Simulation summary

Formula, Space group, Case, Method, Remark, Result
monoclinic manganese phosphorus triselenide, C2/m, -, LDA, not the ground state, total magnetic moment per atom 0.97 Bohr magnetons per atom
omega-phase zirconium, -, "(0001) slab, slab thickness = 5.2 Å", GGA-PBE, -, electronic DOS in a window of about ±0.2 eV centered on the Fermi energy 1.603 states/eV per atom